When the reaction SiH3(NSi2H6) → SiH2(NSi2H6)* + H* at a full inhibitor layer of aniline (bound by aniline → C6H6N* + ½ H2; 4.5 per nm²) on bare TiN(100) surface (1.78 nm² cell) is calculated with rev-vdW-DF2//r2SCAN+rVV10 (remark: not checked against measurements; its electronic state is in doubt), the activation barrier from the adsorbed state is 1.89 eV. We ran rev-vdW-DF2//r2SCAN+rVV10 on the reaction C7H15F3NSi* → CH2* + C6H13F3NSi* at a full inhibitor layer of (dimethylamino)dimethyl(3,3,3-trifluoropropyl)silane (bound by SiMe2(C2H4CF3)(NMe2) → SiC7H15NF3* + ½ H2; 1.9 per nm²) on clean (0001) surface of ruthenium (1.57 nm² cell) (remark: r2SCAN+rVV10 missed its lab check on layers' densities and losses; the products may lie far above their lowest places) and found that its reaction energy to the adsorbed products is -0.24 eV.